formula, symmetry, case, theory, result
hP6-tungsten diboride, -, "S_B center, substitution level 1/16", r²SCAN, density of states within about 0.4 eV of the Fermi level 0.230 states/eV per atom
Pt3In2, P63/mmc, "Y substituting for Pt, 1 in 24", PBEsol, density of states within about 0.4 eV of the Fermi level 0.278 states/eV per atom
TaPt7, C2/m, "neutral O_i center, 32-atom host supercell", r²SCAN, density of states within about 0.4 eV of the Fermi level 0.714 states/eV per atom
TaTi2Sn2Se10, P3m1, "neutral Se_Sn center (site 2 of 2), 45-atom host supercell", optB88-vdW, density of states within about 0.4 eV of the Fermi level 0.339 states/eV per atom
ScZr2PdCu2Al3, Amm2, -, PBEsol, density of states within about 0.4 eV of the Fermi level 0.663 states/eV per atom
SrAg6Zn6, C2/m, -, optB86b-vdW, density of states within about 0.4 eV of the Fermi level 0.330 states/eV per atom
A15 V3Au, Pm-3n, "As_V center, substitution level 1/24", r²SCAN, density of states within about 0.4 eV of the Fermi level 1.219 states/eV per atom
Pd3Bi2MnO8, P-1, "Pb_Bi center, substitution level 1/4", r2SCAN-L, density of states within about 0.4 eV of the Fermi level 0.117 states/eV per atom; spin polarisation near the Fermi level 4.74 %; net spin moment of the cell 5.84 μB; largest spin moment on one atom 2.693 μB
GaBAsSb, Pmm2, "neutral Sb-on-Ga antisite, 32-atom cell", vdW-DF-C09, density of states within about 0.4 eV of the Fermi level 0.164 states/eV per atom
Hf3RhCoCuAl3, P-6, "neutral Cu_Hf center, 27-atom host supercell", r²SCAN, density of states within about 0.4 eV of the Fermi level 0.459 states/eV per atom
Y8Si3Te4Se, R-3m, "neutral Va_Y center (next to 3 Si and 3 Te), 32-atom host supercell", rMS-RPBEl, density of states within about 0.4 eV of the Fermi level 0.293 states/eV per atom
YB, Cmcm, "neutral Va_Y center, 36-atom host supercell", LDA, density of states within about 0.4 eV of the Fermi level 0.664 states/eV per atom